compound  space group  system  theory  result
ordered Ta0.25Nb0.75B  Cm, no. 8  -  PBEsol  DOS near EF (about ±0.4 eV) 0.237 states/eV per atom
intermetallic Ta4W4TiRu  P-1, no. 2  -  MS-PBEl  DOS near EF (about ±0.4 eV) 0.645 states/eV per atom
Rh4As4Te3S  Cm, no. 8  -  HSE06  DOS near EF (about ±0.4 eV) 0.044 states/eV per atom
BaMg  Pmma  -  HSE06  DOS near EF (about ±0.4 eV) 0.860 states/eV per atom
Sc4As3S  Cmmm, no. 65  -  LDA  DOS near EF (about ±0.4 eV) 0.275 states/eV per atom
ordered TiS1.25Te0.75  P3m1, no. 156  in the Sn4S5Te3 lattice  LDA  DOS near EF (about ±0.4 eV) 0.759 states/eV per atom
hafnium niobium tantalum germanide (HfNbTa2Ge2)  Cmcm, no. 63  P = 10 GPa  optB88-vdW  DOS near EF (about ±0.4 eV) 0.468 states/eV per atom
titanium zirconium nitride (Ti2Zr2N)  P4/mmm, no. 123  -  HSE06  DOS near EF (about ±0.4 eV) 0.660 states/eV per atom; frequency of the highest optical mode at Γ in the computed cell 515.5 cm^-1
calcium vanadium oxide (Ca2VO4)  Fd-3m, no. 227  -  AM05  DOS near EF (about ±0.4 eV) 0.437 states/eV per atom; spin polarisation near the Fermi level 94.69 %; largest atomic spin magnetic moment 0.905 Bohr magnetons
lanthanum yttrium oxide (La2Y2O)  P4/mmm, no. 123  -  r2SCAN  DOS near EF (about ±0.4 eV) 0.921 states/eV per atom; frequency of the highest optical mode at Γ in the computed cell 367.7 cm^-1
molybdenum palladium selenide (Mo3PdSe8)  R-3, no. 148  -  r2SCAN  DOS near EF (about ±0.4 eV) 0.299 states/eV per atom; spin polarisation near the Fermi level -45.92 %; G_VRH 53.24 GPa; modulus of elasticity (Hill average) 135.6 GPa; frequency of the highest optical mode at Γ in the computed cell 217.5 cm^-1; largest atomic spin magnetic moment 1.631 Bohr magnetons
CaCo2SiSb  Fmm2, no. 42  -  HISS  DOS near EF (about ±0.4 eV) 0.203 states/eV per atom